[r2SCAN+rVV10] clean TiN (100) facet, inhibitor layer of (dimethylamino)dimethyl(octyl)silane (bound by SiMe2(nOct)(NMe2) → SiC12H28N* + ½ H2), surface cell area 1.78 nm², 0.6 molecules nm⁻² (remark: this layer may not form): fraction of the surface covered by the molecules' van der Waals spheres = 0.45, diameter of the widest opening = 7.0 Å, mean height of the molecules' top atoms above the surface = 5.7 Å